Calculated properties

formula & space group & system & method & remark & result \\
\hline
alpha-GaN & - & pair made of hydrogen at an interstitial site and a beryllium dopant on a gallium site, charge 0, C3v symmetry, local vibrational mode: the 4th highest of 5, in a phonon gap & r²SCAN & its lab check passed, but had no case like this & harmonic frequency shift on replacing the defect's hydrogen with deuterium -5.1 cm-1; harmonic H/D frequency ratio with the defect's H replaced by D 1.011; harmonic wavenumber shift Δν for ¹⁵N-for-¹⁴N substitution at one nitrogen atom 1.01 Å from the defect's hydrogen -5.3 cm-1 \\
cubic Mo$_3$Si & No. 223 & suspended 0.55 nm diameter [100]-oriented nanowire, 8 atoms per repeat, as Mo6Si2 & RPBE on rescaled r²SCAN geometries & - & density of states at the Fermi level 0.586 states/(eV atom) \\
single C dopant replacing a host atom 4.6 Å under the Ru(10-10) surface & - & C relaxes off the site & r²SCAN+rVV10 on rescaled rev-vdW-DF2 geometries & the same calculation in rev-vdW-DF2 missed its lab check on pure metals & formation energy of substitutional C at the Ru site with respect to CH$_4$(g) − 2 H$_2$(g) and Ru(s) 4.82 eV \\
polar orthorhombic Hf$_{0.5}$Zr$_{0.5}$O$_2$ with C substituting for 6.25% of the cations & - & stress-free, one quasi-random Hf15Zr15C2O64 cell, single domain, axis 1 the long one and 3 along the polarization as counted from fluorite & r²SCAN+rVV10 & not checked against measurements & stiffness tensor element c$_{11}$ 354 GPa; stiffness tensor element c$_{22}$ 365 GPa; stiffness tensor element c$_{33}$ 376 GPa; stiffness tensor element c$_{23}$ 126 GPa; stiffness tensor element c$_{13}$ 114 GPa; stiffness tensor element c$_{12}$ 133 GPa \\